{"formula": "SC16 GaAs", "measured": "GaAs (cubic, F-43m): bulk modulus = 75 GPa", "xc": "r2SCAN+rVV10", "bulk elastic modulus [GPa]": 71}
{"formula": "CuAu-ordered CuAlSe2", "sg": "P-4m2, No. 115", "measured": "CuAlSe2 (chalcopyrite, I-42d): bulk modulus = 84 GPa", "xc": "r²SCAN", "bulk elastic modulus [GPa]": 73}
{"formula": "Au3NbTe4", "sg": "Fmm2, No. 42", "xc": "r2SCAN+rVV10", "bulk elastic modulus [GPa]": 35}
{"formula": "ZrRhIn", "sg": "P-62m", "xc": "r²SCAN", "bulk elastic modulus [GPa]": 134}